Within r²SCAN-D4//ωB97X-D3(BJ), the gas-phase ion-pair formation e⁻ + F3NO → NF3⁺ + O⁻ + e⁻ (remark: not checked against measurements) is found to have a thermochemical threshold at 0 K of 14.07 eV.

Within PBE0-D3(BJ)//ωB97X-D3(BJ), the gas-phase dissociative electron attachment e⁻ + Hf(OMe)4(NCMe) → Hf(OMe)3(NCMe)⁻ + OCH3 (NCMe: acetonitrile) (remark: not checked against measurements) is found to have a thermochemical threshold at 0 K of 3.46 eV.

Within r²SCAN-D4//ωB97X-D3(BJ), the gas-phase dissociative ionization e⁻ + InMe(OAc) → In(OAc) + CH3⁺ + 2 e⁻ (remark: not checked against measurements) is found to have a thermochemical threshold at 0 K of 10.88 eV.

Within PBE0-D3(BJ)//ωB97X-D3(BJ), dissociative electron attachment to gas-phase RuF(NH2) yielding F⁻ and Ru(NH2) (remark: not checked against measurements) is found to have a thermochemical threshold at 0 K of 1.72 eV.

Within PBE0-D3(BJ)//ωB97X-D3(BJ), the gas-phase DI process e⁻ + Sn(SH)2 → 2e⁻ + Sn(SH)⁺ + SH (remark: not checked against measurements) is found to have a thermochemical threshold at 0 K of 10.15 eV.

Within CCSD(T)//ωB97X-D3(BJ), the electron-induced loss of a singly charged bromine cation from gas-phase CHBr2 leaving neutral CHBr and 2 free electrons (remark: not checked against measurements; a ground state's spin is unsure; spin-contaminated) is found to have a thermochemical threshold at 0 K of 14.62 eV.

Within ωB97M-V//ωB97X-D3(BJ), the gas-phase dissociative electron attachment e⁻ + Te(SiH3)Cl → TeCl⁻ + SiH3 (remark: not checked against measurements) is found to have a thermochemical threshold at 0 K of 0.22 eV.

the gas-phase DI channel e⁻ + AsHCl2 → 2e⁻ + AsCl2⁺ + H was studied in CCSD(T)//ωB97X-D3(BJ) (remark: not checked against measurements), where its thermochemical threshold at 0 K equals 11.39 eV.

Within ωB97M-V//ωB97X-D3(BJ), the gas-phase dissociative ionization e⁻ + PH2(SMe) → PH2 + SMe⁺ + 2 e⁻ (remark: not checked against measurements) is found to have a thermochemical threshold at 0 K of 11.94 eV.

the gas-phase ion-pair formation e⁻ + GeH3F → GeH3⁺ + F⁻ + e⁻ was studied in CCSD(T)//ωB97X-D3(BJ) (remark: not checked against measurements), where its thermochemical threshold at 0 K equals 10.01 eV.

Within ωB97M-V//ωB97X-D3(BJ), the reaction CF3SO3H(g) + e⁻ → CF3SO2(g) + OH⁻(g) (parent molecule: trifluoromethanesulfonic acid) (remark: not checked against measurements) is found to have a thermochemical threshold at 0 K of 2.03 eV.

the gas-phase dissociative electron attachment e⁻ + IrCp(C2Me2)(CO) → Ir(C2Me2)(CO) + Cp⁻ (C2Me2: 2-butyne) was studied in ωB97M-V//ωB97X-D3(BJ) (remark: not checked against measurements), where its thermochemical threshold at 0 K equals 2.02 eV.

the gas-phase dissociative ionization e⁻ + Si(tBu)F2 → Si(tBu)F + F⁺ + 2 e⁻ was studied in CCSD(T)//ωB97X-D3(BJ) (remark: not checked against measurements), where its thermochemical threshold at 0 K equals 22.55 eV.

Within PBE0-D3(BJ)//ωB97X-D3(BJ), the gas-phase dissociative electron attachment e⁻ + BO(OH) → BO⁻ + OH (remark: not checked against measurements) is found to have a thermochemical threshold at 0 K of 3.64 eV.

the gas-phase dissociative electron attachment e⁻ + Al(iBu)Cl2 → AlCl2⁻ + iBu was studied in PBE0-D3(BJ)//ωB97X-D3(BJ) (remark: not checked against measurements), where its thermochemical threshold at 0 K equals 1.04 eV.

the gas-phase dissociative ionization e⁻ + AlMe2Br → AlMe2⁺ + Br + 2 e⁻ was studied in PBE0-D3(BJ)//ωB97X-D3(BJ) (remark: not checked against measurements), where its thermochemical threshold at 0 K equals 10.68 eV.

Within ωB97M-V//ωB97X-D3(BJ), the reaction Fe(CO)(NO)(g) + e⁻ → Fe(CO)(g) + NO⁻(g) (remark: not checked against measurements; the double hybrid and the other functionals disagree; spin-contaminated; a ground state's spin is unsure) is found to have a thermochemical threshold at 0 K of 2.18 eV.

Within CCSD(T)//ωB97X-D3(BJ), electron-impact ion-pair formation from gas-phase Ag(CO) giving CO⁺ + Ag⁻ (remark: not checked against measurements) is found to have a thermochemical threshold at 0 K of 12.73 eV.

Within B2GP-PLYP-D3(BJ)//ωB97X-D3(BJ), the gas-phase DI channel e⁻ + SnCl2I → 2e⁻ + SnCl2⁺ + I (remark: not checked against measurements) is found to have a thermochemical threshold at 0 K of 10.74 eV.

Within CCSD(T)//ωB97X-D3(BJ), CF2⁺ formation from an isolated C2F4 molecule (e⁻ + C2F4 → CF2 + CF2⁺ + 2e⁻) (parent molecule: tetrafluoroethylene) is found to have a thermochemical threshold at 0 K of 14.22 eV.

Within CCSD(T)//ωB97X-D3(BJ), gas-phase dissociative attachment (e + Rh(O2CH)2 → O2CH + Rh(O2CH)⁻) (remark: not checked against measurements; a ground state's spin is unsure) is found to have a thermochemical threshold at 0 K of 3.13 eV.

Within ωB97M-V//ωB97X-D3(BJ), the gas-phase dissociative electron attachment e⁻ + GeCl3(OiPr) → GeCl3⁻ + OiPr (remark: not checked against measurements) is found to have a thermochemical threshold at 0 K of -0.19 eV.

dissociative electron attachment to gas-phase AlHBr yielding AlH⁻ + Br was studied in B2GP-PLYP-D3(BJ)//ωB97X-D3(BJ) (remark: not checked against measurements), where its thermochemical threshold at 0 K equals 2.88 eV.

the formation of the loosely bound complex CH2FCHF⁻ and a free F atom by DEA to CH2FCHF2 in the gas phase (parent molecule: 1,1,2-trifluoroethane) was studied in CCSD(T)//ωB97X-D3(BJ) (remark: not checked against measurements), where its thermochemical threshold at 0 K equals 2.87 eV.

Within ωB97M-V//ωB97X-D3(BJ), the gas-phase dissociative ionization e⁻ + WCl5(PMe3) → WCl4(PMe3)⁺ + Cl + 2 e⁻ (remark: not checked against measurements) is found to have a thermochemical threshold at 0 K of 10.07 eV.

the gas-phase dissociative ionization e⁻ + FeI(CO) → Fe(CO) + I⁺ + 2 e⁻ was studied in CCSD(T)//ωB97X-D3(BJ) (remark: not checked against measurements; includes a large, rough spin-orbit shift; a ground state's spin is unsure), where its thermochemical threshold at 0 K equals 13.97 eV.

Within B2GP-PLYP-D3(BJ)//ωB97X-D3(BJ), the gas-phase dissociative ionization e⁻ + GeCl2(OMe) → GeCl2 + OCH3⁺ (rearranged) + 2 e⁻ (remark: not checked against measurements) is found to have a thermochemical threshold at 0 K of 8.92 eV.

Within ωB97M-V//ωB97X-D3(BJ), the gas-phase dissociative ionization e⁻ + IrCp(CO)(OH2) → Ir(CO)(OH2)⁺ + Cp + 2 e⁻ (remark: not checked against measurements) is found to have a thermochemical threshold at 0 K of 10.39 eV.

electron-induced dipolar dissociation (DD) of an isolated ZrCl molecule into Zr⁺ and Cl⁻ was studied in CCSD(T)//ωB97X-D3(BJ) (remark: not checked against measurements; a ground state's spin is unsure; an atom's spin-orbit lowering may be too small), where its thermochemical threshold at 0 K equals 7.58 eV.

Within ωB97M-V//ωB97X-D3(BJ), the gas-phase dissociative ionization e⁻ + PMe2(OtBu) → PMe(OtBu) + CH3⁺ + 2 e⁻ (remark: not checked against measurements) is found to have a thermochemical threshold at 0 K of 12.81 eV.

the gas-phase dissociative ionization e⁻ + Te(NMe2)(OH) → Te(NMe2) + OH⁺ + 2 e⁻ was studied in ωB97M-V//ωB97X-D3(BJ) (remark: not checked against measurements), where its thermochemical threshold at 0 K equals 15.69 eV.

the gas-phase dissociative electron attachment e⁻ + Ga(MeCp)Me2 → Ga(MeCp)Me + CH3⁻ was studied in ωB97M-V//ωB97X-D3(BJ) (remark: not checked against measurements), where its thermochemical threshold at 0 K equals 3.06 eV.